Calculated properties

orthorhombic Zr2Ni3Si4 in Cmce, orthorhombic was studied in r2SCAN meta-GGA, where its ρ_calc equals 6.43 g/cm^3, its E_hull (compound itself excluded from the hull) equals 10 meV/atom, its atomisation energy per atom equals 5.69 eV/atom and its DOS at the Fermi level equals 0.35 per eV per atom.
orthorhombic Ba3AgCdS3F3 in Pmm2, orthorhombic was studied in r2SCAN meta-GGA, where its ρ_calc equals 5.22 g/cm^3, its E_hull (compound itself excluded from the hull) equals 38 meV/atom and its atomisation energy per atom equals 4.48 eV/atom.
Within r2SCAN meta-GGA, trigonal Ba2Pt in P-3m1, trigonal is found to have a ρ_calc of 5.64 g/cm^3, an E_hull (compound itself excluded from the hull) of -37 meV/atom, an atomisation energy per atom of 3.97 eV/atom and a DOS at the Fermi level of 0.46 per eV per atom.
Within r2SCAN+rVV10, rhombohedral BaPt4Sb6 in R-3, rhombohedral is found to have a ρ_calc of 10.10 g/cm^3, an E_hull (compound itself excluded from the hull) of 25 meV/atom and an atomisation energy per atom of 4.64 eV/atom.
CuHgBe5AlTe8 in P-42m was studied in r2SCAN meta-GGA, where its ρ_calc equals 5.58 g/cm^3, its E_hull (compound itself excluded from the hull) equals 38 meV/atom and its atomisation energy per atom equals 3.20 eV/atom.
Within r2SCAN meta-GGA, orthorhombic Ce3Si3N in Cmcm, orthorhombic is found to have a ρ_calc of 5.61 g/cm^3, an E_hull (compound itself excluded from the hull) of 137 meV/atom, an atomisation energy per atom of 5.26 eV/atom and a DOS at the Fermi level of 1.09 per eV per atom.
β-P4S3I2 was studied in r2SCAN+rVV10, where its ρ_calc equals 3.13 g/cm^3, its E_hull (compound itself excluded from the hull) equals -6 meV/atom and its atomisation energy per atom equals 3.07 eV/atom.
Within r2SCAN meta-GGA, tetragonal TiNi2Si2 in I4/mmm, tetragonal is found to have a ρ_calc of 5.78 g/cm^3, an E_hull (compound itself excluded from the hull) of 75 meV/atom, an atomisation energy per atom of 5.31 eV/atom and a DOS at the Fermi level of 0.71 per eV per atom.
Within r2SCAN meta-GGA, Y3BiN2 in Immm is found to have a ρ_calc of 6.81 g/cm^3, an atomisation energy per atom of 5.63 eV/atom and a DOS at the Fermi level of 0.013 per eV per atom.
Within r2SCAN+rVV10, hexagonal KTaW8Se6S12 in P63/mmc, hexagonal is found to have a ρ_calc of 6.58 g/cm^3, an E_hull (compound itself excluded from the hull) of 12 meV/atom and an atomisation energy per atom of 5.51 eV/atom.
Within r2SCAN+rVV10, rhombohedral Cs2Pt3In4Sb in R-3m, rhombohedral is found to have a ρ_calc of 8.24 g/cm^3, an atomisation energy per atom of 3.66 eV/atom and a DOS at the Fermi level of 0.676 per eV per atom.
rhombohedral W2TeSe3 in R3m, rhombohedral was studied in r2SCAN meta-GGA, where its ρ_calc equals 8.70 g/cm^3, its E_hull (compound itself excluded from the hull) equals 20 meV/atom and its atomisation energy per atom equals 4.77 eV/atom.
Within r2SCAN meta-GGA, orthorhombic AcPd2 in Cmcm, orthorhombic is found to have a ρ_calc of 10.69 g/cm^3, an E_hull (compound itself excluded from the hull) of 29 meV/atom, an atomisation energy per atom of 4.72 eV/atom and a DOS at the Fermi level of 0.45 per eV per atom.
tetragonal Pt3Pb3Bi4 in P4/m, tetragonal was studied in r2SCAN meta-GGA, where its ρ_calc equals 12.88 g/cm^3, its E_hull (compound itself excluded from the hull) equals 76 meV/atom, its atomisation energy per atom equals 3.63 eV/atom and its DOS at the Fermi level equals 0.45 per eV per atom.
Within r2SCAN meta-GGA, rhombohedral Cs2Rb6K6Si4Te3F24 in R-3m, rhombohedral is found to have a ρ_calc of 3.14 g/cm^3, an E_hull (compound itself excluded from the hull) of 7 meV/atom and an atomisation energy per atom of 4.26 eV/atom.
Within r2SCAN+rVV10, tetragonal SrTiO3 in I4/mcm, tetragonal is found to have a ρ_calc of 5.15 g/cm^3, an E_hull (compound itself excluded from the hull) of -53 meV/atom and an atomisation energy per atom of 6.61 eV/atom. As measured, SrTiO3 (Pm-3m) has a density of 5.122 g/cm³ (293 K).